crystal, symmetry, case, method, remark, result
magnesium rhodium cobalt antimonide (Mg2RhCoSb2), C2/c, "Sn_Sb, site fraction 1/8", HSE, -, density of states within about 0.4 eV of the Fermi level 0.281 states/eV per atom; spin polarisation near the Fermi level 25.42 %; net spin moment of the cell 7.006 μB; largest spin moment on one atom 1.799 μB
AgTeF6, Fm-3m, "V_Ag[0], 32 atoms/cell", HISS, -, density of states within about 0.4 eV of the Fermi level 0.199 states/eV per atom
Ti5Co3 intermetallic, P63/mcm, "Ti_i[0], 32 atoms/cell", TM, -, density of states within about 0.4 eV of the Fermi level 0.962 states/eV per atom
ordered W0.5Mo0.5GeSi, Amm2, "Zr_W, site fraction 1/6", GGA-PBEsol, -, density of states within about 0.4 eV of the Fermi level 0.252 states/eV per atom
Mg2NbRh4In intermetallic, P4/mmm, "Ge_In, site fraction 1/4", r2SCAN+SOC, -, density of states within about 0.4 eV of the Fermi level 0.360 states/eV per atom
YPd5Al intermetallic, P4/mmm, "Ag_Pd (12-fold site), site fraction 1/20", r2SCAN+rVV10, -, density of states within about 0.4 eV of the Fermi level 0.279 states/eV per atom
ordered Ta0.25Nb0.75Co2Ga, Pm-3m, -, WC, -, density of states within about 0.4 eV of the Fermi level 0.491 states/eV per atom; spin polarisation near the Fermi level 10.48 %; largest spin moment on one atom 0.971 μB; magnetocrystalline anisotropy (positive for an easy axis) 0.000 meV/atom; magnetocrystalline anisotropy per volume (positive for an easy axis) 0.000 MJ/m³; orbital moment of the most magnetic element 0.044 μB
CaAu2Zn5 intermetallic, Immm, "C_i[0], 24 atoms/cell", HSE, -, density of states within about 0.4 eV of the Fermi level 0.287 states/eV per atom
La2Pt2Au, P4/mbm, "neutral La vacancy, 30-atom cell", r2SCAN+SOC, -, density of states within about 0.4 eV of the Fermi level 0.479 states/eV per atom
GdPtAl4Ge2, C2/m, -, HISS, -, density of states within about 0.4 eV of the Fermi level 0.151 states/eV per atom; spin polarisation near the Fermi level 10.62 %; largest spin moment on one atom 7.095 μB
Pt17AuAg9 intermetallic, I4mm, -, DFT-LDA, -, density of states within about 0.4 eV of the Fermi level 1.011 states/eV per atom
GaB4P5, R3m, -, HSE, -, density of states within about 0.4 eV of the Fermi level 0.034 states/eV per atom
IrPd3Al4 intermetallic, R3, "In_Al (next to 6 Al, 2 Ir and 5 Pd), site fraction 1/16", DFT-LDA, -, density of states within about 0.4 eV of the Fermi level 0.381 states/eV per atom
rock-salt hafnium nitride, -, "Cd_Hf, 3.7% Cd doping", HISS, -, density of states within about 0.4 eV of the Fermi level 0.218 states/eV per atom
PdIn, Pm-3m, "Zn substituting for Pd, 1 in 16", r²SCAN, -, density of states within about 0.4 eV of the Fermi level 0.313 states/eV per atom
MgLaCuGa intermetallic, F-43m, "Pb_Mg, site fraction 1/8", DFT-LDA, -, density of states within about 0.4 eV of the Fermi level 0.424 states/eV per atom
MoPd8 intermetallic, I4/mmm, -, r²SCAN, -, density of states within about 0.4 eV of the Fermi level 0.886 states/eV per atom
calcium tin nitride (Ca4Sn2N), I41/amd, -, r²SCAN, -, density of states within about 0.4 eV of the Fermi level 0.459 states/eV per atom
vanadium phosphide (V3P), Pm-3n, "v_P[0], 32 atoms/cell", r²SCAN, "doubtful: the average over energy may be far from the value at the Fermi level itself, and can even change the other way", density of states within about 0.4 eV of the Fermi level 0.908 states/eV per atom
Ti4AuSiN2, P-6m2, "As_Si, site fraction 1/4", r2SCAN-L, -, density of states within about 0.4 eV of the Fermi level 0.565 states/eV per atom
SrRu2GeAs, I4mm, "neutral Sr vacancy, 25-atom cell", GGA-PBEsol, -, density of states within about 0.4 eV of the Fermi level 0.547 states/eV per atom
RuNi2Cu, Cm, "Ag substituting for Cu, 1 in 9", GAM, -, density of states within about 0.4 eV of the Fermi level 1.300 states/eV per atom; spin polarisation near the Fermi level -33.23 %; largest spin moment on one atom 0.735 μB
RuSn2, I4/mcm, "Mn substituting for Ru, 1 in 8", HSE, -, density of states within about 0.4 eV of the Fermi level 0.351 states/eV per atom; spin polarisation near the Fermi level -4.42 %; net spin moment of the cell 5.535 μB; largest spin moment on one atom 4.327 μB
Ba4CuPt7 intermetallic, C2221, mid pair, GGA-PBEsol, -, density of states within about 0.4 eV of the Fermi level 0.457 states/eV per atom; interaction energy of the pair (negative for attraction) 0.008 eV
WAs2 (tungsten diarsenide), C2/m, "Sn_W, 8.33% Sn doping", MS-PBEl, -, density of states within about 0.4 eV of the Fermi level 0.416 states/eV per atom
Sn5Se5S, C2/m, -, r²SCAN, -, density of states within about 0.4 eV of the Fermi level 0.383 states/eV per atom
Ti5Si4, P41212, -, DFT-LDA, -, density of states within about 0.4 eV of the Fermi level 0.654 states/eV per atom
SrCuAl2 intermetallic, R-3m, "Ca_Sr, site fraction 1/8", HISS, -, density of states within about 0.4 eV of the Fermi level 0.427 states/eV per atom
ScAuAl intermetallic, P-62c, -, AM05, -, density of states within about 0.4 eV of the Fermi level 0.481 states/eV per atom
Co2Pt3Ni intermetallic, P-3m1, -, r²SCAN, -, density of states within about 0.4 eV of the Fermi level 0.905 states/eV per atom; spin polarisation near the Fermi level -58.23 %; largest spin moment on one atom 2.129 μB
Cu3AsS4, I-42m, -, WC, -, density of states within about 0.4 eV of the Fermi level 0.214 states/eV per atom
La5Ag2Zn, I4/mcm, "neutral Ag vacancy, 32-atom cell", GGA-PBEsol, -, density of states within about 0.4 eV of the Fermi level 1.207 states/eV per atom